Within r²SCAN, weberite-type Nd₃NbO₇ in Pnma (absolute temperature 300 K) is found to have an upper cut-off frequency enclosing 50% of the integrated spectral thermal conductivity κ(ω) for 100 nm grains of 72 cm⁻¹ and an upper cut-off frequency enclosing 90% of the integrated spectral thermal conductivity κ(ω) for 100 nm grains of 271 cm⁻¹. Ti₃Ni₄Bi₂Sb₂ in I4̄2m (absolute temperature 600 K) was studied in r²SCAN, where its upper cut-off frequency enclosing 50% of the integrated spectral thermal conductivity κ(ω) for 100 nm grains equals 56 cm⁻¹ and its upper cut-off frequency enclosing 90% of the integrated spectral thermal conductivity κ(ω) for 100 nm grains equals 133 cm⁻¹.